First-principles data

[r2SCAN on HSE06 geometries] beta-SiC, substitutional vanadium impurity at the Si site, 3C polytype, charge 0, spin 1/2, about D2d symmetry, nucleus: V with 4 C at 1.96 Å, part of the defect and with the most spin: spin density integrated over the atom's Voronoi cell = 0.969 electrons
[r2SCAN on HSE06 geometries] HfO2 (space group #29), substitutional Si impurity at the Hf site next to a native O interstitial, charge -1, spin 1/2, about C1 symmetry, nucleus: Hf with 7 O at 2.03 to 2.21 Å, 3.42 Å from the atom with the most spin (remark: this charge is never the stable one; the electron may be partly the host's own): spin density integrated over the atom's Voronoi cell = 0.004 electrons